| compound | system | functional | r(As-F) (center to ligand) [Å] | angle subtended at As by two F atoms [°] |
|---|---|---|---|---|
| gaseous AsF2 | name: arsenic difluoride | ωB97X-D3(BJ) | 1.732 | 96 |